First-principles data

Calculations on Al4NP2As in Pmm2 with GFN1-xTB (tight binding) (remark: without LO-TO splitting) yield a top optical phonon of 436 cm-1.
Calculations on AlGaMgS3Se in Cc, monoclinic with SCAN yield a calculated band gap of 1.74 eV.
With rev-vdW-DF2, we obtain for As2BaNb2O9 in I4/mmm, tetragonal a calculated smallest direct gap of 1.182 eV.
Calculations on CrMg3O6 in R3, rhombohedral with optB88-vdW yield a calculated band gap of 0.87 eV.
With PET-MAD-S 1.6+D3(BJ) (machine-learned potential), we obtain for AlIn3Br12 in C2 (+0.8% biaxial strain in the (100) plane) an energy relative to the unstrained cell of 0.670 meV/atom and a mean in-plane stress, positive in tension of 0.437 GPa.
Calculations on CaTiH6 in R-3 with LDA yield a volume of 9.4 Å³/atom.
With r2SCAN, we obtain for YGaO3 in Imma an energy of formation of -2.99 eV/atom.
With r2SCAN, we obtain for InGaBi2 in Amm2 a calculated band gap of 0.00 eV.
With HSE12s, we obtain for Mo2Nb2V3 in R-3m, rhombohedral (remark: doubtful: this method may have relaxed the cell to another structure than the given one) a density of states within about 0.2 eV of the Fermi level of 0.890 states/eV per atom.
Calculations on B6NP5 in Pmm2, orthorhombic with r2SCAN+D4 yield a hole mass (harmonic mean over directions) of 0.281 m_e and a median energy of the optical transitions of 6.699 eV.
Calculations on ordered Ga0.875Al0.125Te0.25Se0.75 in P3m1, trigonal with PBEsol yield a mean electron mass of 0.11 m_e.
Calculations on PtS2 in P63mc, hexagonal (on the lattice of PbS2) with HSE12s yield a calculated band gap of 1.34 eV. As measured, unstrained PtS2 (P-3m1) has a band gap of 0.95 eV (layer-type structure).
With PBEsol, we obtain for ScTe4 in P4/mcc, tetragonal an energy of formation of -0.59 eV/atom.
Calculations on Ag2F3 in P4/mmm, tetragonal with HISS (remark: doubtful: it includes the strain energy of another functional's geometry) yield an energy relative to the R-3c structure of 10.90 meV/atom.
Calculations on Bi2FeO6 in Pnnm, orthorhombic (at 10 GPa) with PBEsol yield a net moment of 0.15 μB/atom.
Calculations on MoIr3 in P63/mmc (-1% biaxial strain in the (0001) plane) with r2SCAN yield a calculated band gap of 0.00 eV.